Zn3Ga2Se6 [C2], (21-1) surface by r2SCAN -> γ_surf 0.46 J/m²